r²SCAN ΔSCF on r²SCAN+rVV10 geometries predicts that a Cl atom (in a molecule with no bond to the surface; bonded to 2 F) of intact adsorbed ClF3 on Ru(0001), with a quarter layer of O in hcp hollows (2×2) (coverage 0.99 per nm²) (remark: its lab check passed, but had no case like this; partly dissociated, with a bond stretched by over 18%; at best metastable, as a reacted form is lower; a charge-transfer final state, so the main line may lie higher) has a Cl 2p3/2 core-level binding energy (CLBE, Fermi-level reference, aligned to one measured peak) of 200.90 eV. r²SCAN ΔSCF on r²SCAN+rVV10 geometries gives a Cl atom (bonded to Hf; Cl-Hf 2.32 Å; one of 2 alike) of intact adsorbed HfCl4 on CH3-functionalized a-SiO2 with 4.1 Si-CH3 sites per nm² (coverage 0.69 per nm²) (remark: its lab check passed, but had no case like this; one small patch, and a learned potential made the glass; at best metastable, as a reacted form is lower) a binding energy Eb of the chlorine 2p3/2 level with respect to the vacuum level of the surface without adsorbates (calibrated to one measured line) of 203.67 eV.